PBE+D3 gives Sc2Al in P63/mmc a spin moment per Sc atom of 0.00 μB.